Computed values

crystal & system & theory & remark & result \\
\hline
amorphous In-Ga-Zn oxide (In:Ga:Zn = 3:2:1) & O atom (bonded to 1 In, 1 Ga and 1 Zn; 3.40 Å from the defect) at interstitial H (charge +1; as a hydroxyl; nearest metals In at 2.3 Å, In at 2.5 Å, In at 2.6 Å, Zn at 2.7 Å and In at 2.8 Å) & HSE06 on r²SCAN geometries & such values missed their lab check; a learned potential made the glass & oxygen-17 quadrupolar coupling C_Q 5.28 MHz \\
a-InGaO (In:Ga = 2:1) & O atom (bonded to 1 In and 2 Ga at 1.83 to 2.15 Å), pristine, quenched model 8 & r²SCAN with semicore states & such values missed their lab check; a learned potential made the glass & oxygen-17 quadrupolar coupling C_Q 5.30 MHz \\
amorphous In-Ga-Zn oxide (In:Ga:Zn = 10:1:1) & O atom (bonded to 4 In at 2.13 to 2.46 Å), defect-free, quenched sample 7 & LAK on r²SCAN geometries & such values missed their lab check; a learned potential made the glass & oxygen-17 quadrupolar coupling C_Q -3.59 MHz \\
amorphous Ga-Zn oxide (Ga:Zn = 1:2) & O atom (bonded to 1 Ga and 3 Zn; 3.87 Å from the defect) at an O vacancy (charge +2; the missing O was bonded to 1 Ga and 2 Zn; nearest metals Zn at 2.3 Å, Zn at 2.6 Å, Ga at 2.9 Å, Zn at 3.1 Å and Zn at 3.1 Å) & r²SCAN & such values missed their lab check; a learned potential made the glass; the sign means little, as η is near 1 & oxygen-17 quadrupolar coupling C_Q 3.27 MHz; electric field gradient asymmetry parameter 0.94 \\
amorphous In-Ga-Zn oxide (In:Ga:Zn = 5:1:3) & O atom (bonded to 3 In and 1 Zn; 2.55 Å from the defect) at an O vacancy (charge 0; the missing O was bonded to 3 In and 1 Zn; nearest metals Zn at 1.7 Å, In at 2.0 Å, In at 2.2 Å, In at 2.8 Å and Zn at 3.0 Å) & HSE06 on r²SCAN geometries & such values missed their lab check; a learned potential made the glass; it may ionize in a larger cell & oxygen-17 quadrupolar coupling C_Q 3.78 MHz \\
amorphous In-Ga-Zn-O (In:Ga:Zn = 1:2:1) & O atom (bonded to 2 Ga and 1 Zn; 2.92 Å from the defect) at an O vacancy (charge 0; the missing O was bonded to 2 Ga and 2 Zn; nearest metals Ga at 1.3 Å, Zn at 1.8 Å, Zn at 2.0 Å, Ga at 2.4 Å and Ga at 3.2 Å) & LAK on r²SCAN geometries & such values missed their lab check; a learned potential made the glass; includes a lasting rearrangement of the glass & oxygen-17 quadrupolar coupling C_Q 4.02 MHz \\
amorphous In-Ga-Zn oxide (In:Ga:Zn = 3:1:1) & O atom (bonded to 4 In; 3.44 Å from the defect) at an O vacancy holding two H (charge +2; as one H on metal and a hydroxyl; the missing O was bonded to 1 In and 2 Ga; nearest metals Ga at 1.9 Å, Ga at 2.2 Å, In at 2.8 Å, In at 3.4 Å and In at 3.5 Å) & LAK on r²SCAN geometries & such values missed their lab check; a learned potential made the glass & oxygen-17 quadrupolar coupling C_Q 1.38 MHz \\
a-In2O3 & O atom (bonded to 4 In; 3.00 Å from the defect) at an O vacancy holding two H (charge +2; as one H on metal and a hydroxyl; the missing O was bonded to 4 In; nearest metals In at 2.1 Å, In at 2.1 Å, In at 2.4 Å, In at 2.6 Å and In at 3.5 Å) & HSE06 on r²SCAN geometries & such values missed their lab check; a learned potential made the glass & oxygen-17 quadrupolar coupling C_Q 1.18 MHz \\
a-GaZnO (Ga:Zn = 1:1) & O atom (bonded to 2 Ga and 1 Zn; 3.04 Å from the defect) at an O vacancy (charge +2; the missing O was bonded to 2 Ga and 1 Zn; nearest metals Ga at 2.0 Å, Ga at 2.4 Å, Zn at 2.7 Å, Ga at 3.5 Å and Ga at 3.7 Å) & LAK on r²SCAN geometries & such values missed their lab check; a learned potential made the glass; the sign means little, as η is near 1 & oxygen-17 quadrupolar coupling C_Q 4.78 MHz \\
a-InGaO (In:Ga = 1:5) & O atom (bonded to 3 Ga; 2.92 Å from the defect) at interstitial H (charge -1; as a hydroxyl; nearest metals Ga at 2.4 Å, Ga at 2.6 Å, Ga at 2.7 Å, Ga at 2.7 Å and Ga at 2.8 Å) & r²SCAN & such values missed their lab check; a learned potential made the glass; metals trap two of the electrons, and in HSE06 such forms are almost never as stable as charge +1; the sign means little, as η is near 1 & oxygen-17 quadrupolar coupling C_Q -5.35 MHz; electric field gradient asymmetry parameter 0.91 \\
a-InZnO (In:Zn = 1:5) & O atom (bonded to 2 In and 2 Zn; 2.83 Å from the defect) at an O vacancy holding one H (charge +1; as H on metal; the missing O was bonded to 1 In and 3 Zn; nearest metals Zn at 2.1 Å, Zn at 2.2 Å, Zn at 2.4 Å, In at 2.4 Å and Zn at 3.1 Å) & r²SCAN & such values missed their lab check; a learned potential made the glass & oxygen-17 quadrupolar coupling C_Q 1.57 MHz; electric field gradient asymmetry parameter 0.48 \\
amorphous In-Ga-Zn-O (In:Ga:Zn = 2:1:3) & O atom (bonded to 2 In and 2 Zn at 1.99 to 2.22 Å), pristine, quenched model 3 & r²SCAN with semicore states & such values missed their lab check; a learned potential made the glass & oxygen-17 quadrupolar coupling C_Q -3.63 MHz \\